First-principles data

bare amorphous HfO2, tetrakis(dimethylamido)hafnium adsorbed on a full inhibitor layer of (dimethylamino)trimethylsilane (bound by SiMe3(NMe2) → SiC3H9* + C2H6N*; 0.8 per nm²), 1.19 nm² cell, gas at 10 Pa by transition-state theory on r2SCAN+rVV10 (remark: not checked against measurements; one patch of a glass that a learned potential made; with estimated vibrations) => log10 θ_eq of the intact molecule at 250 °C, neglecting reactions -2.6